DFT results

At the optB88-vdW//rev-vdW-DF2 level, MoOCl3 adsorbed on Mo(110) already carrying 5.3 Cl adatoms per square nanometre (1.12 nm² cell) (remark: the same calculation in rev-vdW-DF2 missed its lab check on clean surfaces; the layer rearranges into a higher form than its reference, and a lower one may exist; it may split as it lands; an adsorbed state may be short-lived) shows an adsorption energy relative to that on the clean surface (positive = destabilized) of 1.49 eV.
According to optB88-vdW//rev-vdW-DF2, CH3O adsorbed on Ru(0001) precovered with 1.9 (EtCp) per nm² (1.59 nm² cell) (remark: the same calculation in rev-vdW-DF2 missed its lab check on clean surfaces; the clean surface's cell may differ in width) has an adsorption energy relative to that on the clean surface (positive = destabilized) of 0.13 eV.